{"formula": "LiAlSe2O8", "sg": "C2/m", "xc": "DFT (r2SCAN)", "formation energy [eV per atom]": -1.45}
{"formula": "Ni2In-type CaH2", "sg": "P63/mmc", "case": "initial space group P63/mmc", "xc": "DFT (r2SCAN)", "formation energy [eV per atom]": -0.61, "measured": "CaH2 (Pnma): formation enthalpy -186.2 kJ/mol (298 K)"}
{"formula": "YPO2S", "sg": "P3m1", "xc": "MACE-MPA-0+D3(BJ) (machine-learned potential)", "remark": "doubtful: it relaxed to a cell whose proportions differ from the given one's by over 8%", "formation energy [eV per atom]": -1.88}
{"formula": "CoRh2In", "sg": "Fm-3m", "xc": "MACE-MPA-0 (machine-learned potential)", "formation energy [eV per atom]": -0.06}
{"formula": "CsNCO", "sg": "R3m", "xc": "DFT (r2SCAN)", "formation energy [eV per atom]": -1.10}
{"formula": "TiZrIn", "sg": "P63/mmc", "xc": "WC", "remark": "doubtful: it includes the strain energy of another functional's geometry", "formation energy [eV per atom]": -0.24}
{"formula": "Li3AuCl4", "sg": "R3m", "xc": "r²SCAN+SOC", "formation energy [eV per atom]": -1.52}
{"formula": "BaIrGe2", "sg": "R-3m", "xc": "DFT (r2SCAN)", "formation energy [eV per atom]": -0.60}